Simulation summary

triclinic Nb4 O12 V1 (P1) / HSE / computed widest DOS gap near the Fermi level E_F 3.083 eV / computed HOMO-LUMO energy gap ΔE_HL 3.083 eV / maximum local spin moment 0.815 μ_B
monoclinic Br1 Cl2 H1 Rb4 (P2/m), neutral Cl monovacancy (VCl) (site 1 of 2), supercell size: 32 atoms, reference: pure elements / r²SCAN / E_form 4.80 eV
Zn2SiO4-II, substitutional Se on the Zn site (SeZn), 1 in every 12 substituted / r2SCAN+rVV10 / ΔE_sub 5.43 eV
orthorhombic C1 Ge5 Si5 Sn1 (Pmm2) / GFN1-xTB (tight binding) / density of states within about 0.4 eV of the Fermi energy 0.087 states/eV per atom
tetragonal Al4 Pt2 Rh1 Ru1 (P4mm), substitutional Au on the Ru site (AuRu), 1 in every 4 substituted / HSE (remark: doubtful: it includes the strain energy of another functional's geometry) / ΔE_sub 2.03 eV
hexagonal Co1 Ir3 (P-6m2), substitutional Ru on the Co site (RuCo), 1 in every 9 substituted / r²SCAN / density of states within about 0.4 eV of the Fermi energy 0.997 states/eV per atom / spin polarization near the Fermi level 4.89 % / cell spin magnetic moment 19.93 μ_B / maximum local spin moment 2.106 μ_B
Mn2Ga2Si, (0001) film, about 10 Å thick (on the ordered crystal's own axes) / DFT-LDA / density of states within about 0.2 eV of the Fermi energy 0.548 states/eV per atom / spin polarization near the Fermi level -6.97 % / maximum local spin moment 3.062 μ_B
monoclinic Ga5 N2 P2 Sb1 (Cm), neutral Ga antisite on the N site (GaN) (1-fold site), supercell size: 30 atoms, reference: pure elements / r²SCAN (remark: doubtful: a label or description may not fit the structure that was computed) / E_form 0.29 eV
tetragonal Br5 Cl1 Cs2 Ti1 (I4mm), (100)-oriented surface, 11.2 Å thick layer / HSE / ionization potential (IP) 7.08 eV
orthorhombic Hf2 Mg1 Ni6 Ti3 (Immm) / MACE-MPA-0 (machine-learned potential) / bulk modulus 124 GPa
hexagonal Ge2 Ni3 Zr1 (P63/mmc), (10-10)-oriented surface, 10.3 Å thick layer / r2SCAN+rVV10 / density of states within about 0.2 eV of the Fermi energy 0.702 states/eV per atom
Mg2Y3Au2AgIn (Amm2), (110) surface, 7.7 Å film / HSE (remark: doubtful: it includes the strain energy of another functional's geometry) / surface energy per unit area 1.20 J/m2
orthorhombic Ga (Cmcm), (010)-oriented surface, 12.0 Å thick layer / r²SCAN / surface energy per unit area 0.72 J/m2; vs experiment: Ga (Cmce): mean surface energy = 0.767 J/m² (283 to 293 K)
tetragonal Ni1 Pd3 (P4/mmm), neutral Ni monovacancy (VNi), simulation box of 32 atoms / HISS (remark: doubtful: the run may have ended in a false, metastable or unconverged electronic or spin state) / cell spin magnetic moment 14.43 μ_B / maximum local spin moment 1.481 μ_B
tetragonal Ir3 Mo1 Ti4 (I4/mmm), neutral Ir monovacancy (VIr) (site 1 of 2), supercell size: 32 atoms, reference: pure elements / mBEEF (remark: doubtful: it includes the strain energy of another functional's geometry) / E_form 3.96 eV
monoclinic C1 Fe1 Ge2 Mn1 Sc2 (Cm), (010)-oriented surface, 7.3 Å thick layer / HSE / density of states within about 0.2 eV of the Fermi energy 0.302 states/eV per atom / spin polarization near the Fermi level 31.24 % / maximum local spin moment 3.004 μ_B
tetragonal Au1 Nb1 Zr2 (P4/mmm), (110)-oriented surface, 9.7 Å thick layer / r2SCAN+SOC / WF 4.06 eV
tetragonal Ag1 Au1 Hf1 (P4/nmm) / HSE / density of states within about 0.4 eV of the Fermi energy 0.346 states/eV per atom
tetragonal C1 Ca4 Fe4 N3 P4 (I4mm) / r2SCAN-L / ΔE_f -0.85 eV per atom
trigonal Cl6 Ir1 Mg1 Rb1 (P312), neutral interstitial Kr atom (Kr_{i}), supercell size: 27 atoms, reference: pure elements / r2SCAN+D3(BJ)-ATM / E_form 0.46 eV
cubic Po1 Sn1 (F-43m), (110)-oriented surface, 10.2 Å thick layer / HSE12 / computed E_gap 1.10 eV
trigonal Cd2 Mg2 S3 Te1 (P3m1), (11-20)-oriented surface, 10.5 Å thick layer / GGA-PBEsol / electron affinity (EA) 3.83 eV
orthorhombic Pb2 S1 Se2 Sn2 Te1 (Pmm2) / BEEF-vdW / computed E_gap 0.00 eV
V2MoMn (P4/mmm), neutral Mo vacancy, 32-atom cell, from the pure elements / PET-OMat-S (machine-learned potential) / E_form 2.73 eV